DFT results

formula & space group & system & functional & remark & result \\
\hline
MgBiSbF12 & P1 & - & r2SCAN+rVV10 & - & atomic volume 13.0 A^3/atom \\
Y₂ScGaN₄ & Pmmm & - & SCAN+rVV10 & - & direction-averaged hole mass m_h (harmonic mean) 0.357 m_e \\
Pd₂AgGa & I4/mmm & - & MS2 & doubtful: it includes the strain energy of another functional's geometry & heat of formation -0.43 eV/atom \\
FrRbAg₂Te₂ & P3̄m1 & - & HISS & - & atomic volume 37.0 A^3/atom \\
Mo3Ge4Si2 & C222 & - & AM05 & - & heat of formation -0.33 eV/atom \\
MgTiCu4 & F-43m & on the lattice of MgHfCu4 & PBEsol & - & N(E) within ~0.2 eV of E_F 0.595 states/eV per atom \\
Sr₂PbS₃ & P3̄m1 & - & PBEsol & without LO-TO splitting & ω_max(Γ) 255 cm-1 \\
GaAl5P6 & P-4m2 & at 4 GPa & GW (G0W0 from HSE06) & - & theoretical E_g^dir 2.404 eV \\